## BiCuSeO (P4/nmm), at 6 GPa
PBEsol results
lattice constant a: 3.850 Å
lattice constant c: 8.588 Å
density: 9.587 g/cm³
mean distance to the nearest neighbour: 2.375 Å
shortest distance from Se to its first shell of neighbours: 2.450 Å
longest distance from Se to its first shell of neighbours: 2.450 Å
expt.: BiCuSeO (P4/nmm) at ambient pressure: density = 8.9 g/cm³ (298 K, theoretical density from unit cell); BiCuSeO (ZrCuSiAs type, P4/nmm) at ambient pressure: a = 3.927, c = 8.929 Å

## CoNi₇ (Fm3̄m)
PBEsol results
lattice constant a: 6.927 Å
density: 9.390 g/cm³
mean distance to the nearest neighbour: 2.449 Å